Computed values

We ran SOGGA11-X on SnSr$_2$SbP (space group Cm) (remark: doubtful: it includes the strain energy of another functional's geometry) and found that its mixing enthalpy with respect to Cmc21 Sr$_2$SnSb$_2$ and Cmc21 Sr$_2$SnP$_2$ is 34.88 meV/atom.